Simulation summary

According to r2SCAN, InSeF (P63mc) has an electron effective mass of 0.07 m0.
According to r2SCAN+rVV10, TiPt<sub>2</sub>Se<sub>4</sub>Te<sub>2</sub> (P-3m1) has an E<sub>form</sub> of -0.69 eV atom⁻¹.
At the HSE06 level, ordered Mg<sub>0.5</sub>Zn<sub>0.5</sub>Y<sub>2</sub>ScN (I4/mmm) shows a calculated VBM–CBM gap of 0.00 eV.
At the LDA level, Co<sub>3</sub>CuAl<sub>2</sub> (P4mm) (-3% equibiaxial strain in (001)) shows a N(E) within ~0.2 eV of E<sub>F</sub> of 0.802 states/eV per atom, an electron spin polarization in an energy window around E<sub>F</sub> of -36.50 % and a max. atomic spin moment m<sub>s</sub> of 1.205 μB.
At the r2SCAN level, ordered AlSb<sub>0.625</sub>As<sub>0.375</sub> (R3) shows a highest Γ-point phonon frequency of the simulation cell of 339.4 cm⁻¹ and an energy relative to the composition-weighted average of AlAs and AlSb in their Pa-3 forms of 31.03 meV atom⁻¹.
According to optB88-vdW, ordered Al<sub>0.25</sub>Ga<sub>0.75</sub>As<sub>0.25</sub>Sb<sub>0.75</sub> (Pmm2) has an energy relative to the composition-weighted average of Ga<sub>4</sub>AsSb<sub>3</sub> and Al<sub>4</sub>AsSb<sub>3</sub> in their Pmm2 forms of -5.631 meV atom⁻¹.
At the PBEsol level, Ta<sub>3</sub>Ru (Fm-3m) shows a V/N of 16.3 Å3/atom.
At the LDA level, Na<sub>2</sub>BaO<sub>2</sub> (P-3m1) (remark: doubtful: it includes the strain energy of another functional's geometry) shows an E<sub>form</sub> of -1.96 eV atom⁻¹.
According to RS-DDH, Li2SiS3 (Imm2) has a calculated smallest valence-to-conduction band gap at the same k-point of 3.305 eV.
According to SCAN+rVV10, LaMg (Imma) (remark: doubtful: it includes the strain energy of another functional's geometry) has an E<sub>form</sub> of -0.10 eV atom⁻¹. Experiment gives LaMg (Pm-3m) a formation enthalpy of -4.3 kcal/mol, or -0.0932 eV/atom (298 K).
According to LDA, chalcopyrite magnesium germanium arsenide has a V/N of 24.0 Å3/atom.
According to PBEsol, BaLu<sub>3</sub> (P4/mmm) has a calculated VBM–CBM gap of 0.00 eV.